decomposition of RuCl4* to RuCl3* + Cl* over aluminum-terminated RuAl(100) with preadsorbed hydrogen (16.7 atoms/nm²), cell cross-section 1.07 nm^2 by RPBE//rev-vdW-DF2 (remark: the layer rearranges into a higher form than its reference, and a lower one may exist; it may split as it lands) → forward activation barrier from the adsorbed reactant 0.68 eV